First-principles data

Calculations on RuO3 adsorbed on Ru(0001) precovered with 9.8 O per nm² (1.02 nm² cell) with optB88-vdW//rev-vdW-DF2 (remark: the same calculation in rev-vdW-DF2 missed its lab check on clean surfaces) yield an E_ads (negative if bound) of -3.24 eV and a ΔE_ads relative to the clean surface (positive = weaker adsorption) of 1.63 eV.
Calculations on wurtzite ZnO alloyed with Mg at 50% of the cation sites (σ = 0, Zn₂₄Mg₂₄O₄₈ SQS (one configuration), lowest path found for P reversal of 48 f.u., no constraint on the path) with r2SCAN (remark: not checked against measurements; its saddle is one of uniform reversal) yield a ferroelectric switching barrier of 37.5 meV per formula unit.